First-principles data

formula	symmetry	case	theory	remark	defect formation energy [eV]
SrRu2GeP	I4mm	neutral Ge interstitial, 25-atom cell, from the pure elements	DFT-LDA	doubtful: it includes the strain energy of another functional's geometry	2.64
Y3AgIn5	P31m, no. 157	neutral In-site vacancy (9-fold site), 27 atoms per supercell, pure elements as reference	PET-MAD-S 1.6 (machine-learned potential)	-	1.35
ScNiZn3	Pm-3m, no. 221	neutral Zn antisite on the Ni site, 30 atoms per supercell, pure elements as reference	DFT-LDA	doubtful: it includes the strain energy of another functional's geometry	0.03
Al3N2P	Cm, no. 8	neutral P antisite on the Al site (site 5 of 6), 36 atoms per supercell, pure elements as reference	PET-OMat-S (machine-learned potential)	-	2.33
ScRhAu2	P4/mmm, no. 123	neutral Sc-site vacancy, 32 atoms per supercell, pure elements as reference	PET-OMat-S (machine-learned potential)	-	3.59
Ti2AlC	R-3m, no. 166	neutral C-site vacancy, 28 atoms per supercell, pure elements as reference	PET-OMAD-S (machine-learned potential)	-	3.03
ScHfPt6	P4/mmm	neutral Hf-on-Sc antisite, 32-atom cell, from the pure elements	r2SCAN+SOC	doubtful: it includes the strain energy of another functional's geometry	-0.14
ScInAlN3	C2/c, no. 15	neutral N-site vacancy (site 1 of 2), 36 atoms per supercell, pure elements as reference	hybrid DFT (HSE06)	doubtful: it includes the strain energy of another functional's geometry	3.34